crystal	space group	case	theory	result
ScYSe2	No. 160	(11-20) surface plane, film 7.6 angstroms in thickness	DFT-LDA	N(E) within ~0.2 eV of E_F 0.673 states/eV per atom
AgLaSrSTe2	No. 63	As_Te defect, 1 out of 12	r²SCAN	unit-cell edge length a 4.439 angstrom; b-axis length 14.56 angstrom; c-axis lattice parameter 10.97 angstrom; ⟨d_NN⟩ at the dopant site 2.604 angstrom; ΔV_atom/V_atom -1.207 %
Cd3Se2Te	No. 44	-	PET-OMat-S (machine-learned potential)	volume 31.9 Å3/atom
CdHg2Zn3S6	P3m1	neutral Cd interstitial, 48-atom cell, from the pure elements	r²SCAN	ΔE_f 0.85 eV
CoAuS2	No. 166	Mn_Co defect, 1 out of 7	PBEsol+DMFT	largest persistent d-electron local moment in the paramagnet 3.385 μB; largest equal-time local magnetic moment of any d shell 3.579 μB
Pb2MgSSe2	No. 44	(100) surface plane, film 8.1 angstroms in thickness	GGA-PBEsol	surface energy 0.47 J m⁻²
CuNi2	No. 15	-	HSE	total magnetic moment per atom 0.58 Bohr magnetons per atom
AuZn5	P21/m	(100) surface, 7.7 Å film	r²SCAN	E_vac − E_F 4.39 eV